Computed values

Within DFT (PBE), BaCaCu2O4 (Amm2) (at 2 GPa) is found to have a density of states within about 0.2 eV of the Fermi level of 0.190 states/eV per atom. Within DFT (PBE), La2ScAlO6 (R-3) is found to have a formation energy of -3.38 eV per atom.